Formula & System & Theory & Remark & Quadrupole coupling C_Q of ⁷¹Ga [MHz] & Field-gradient asymmetry η \\
\hline
amorphous InGaZnO4 & Ga atom (with a share of the trapped electrons; neighbours O at 1.92, 1.94 and 1.94 Å; nearest metal Zn at 2.48 Å; 3.1 Å from the defect) at interstitial H (charge -1; as a hydroxyl; nearest metals Ga at 2.4 Å, Ga at 2.5 Å, Zn at 2.8 Å, Ga at 2.9 Å and Ga at 3.1 Å) & HSE06 on r²SCAN geometries & such values missed their lab check; a learned potential made the glass; metals trap two of the electrons, and in HSE06 such forms are almost never as stable as charge +1 & -28.0 & 0.07 \\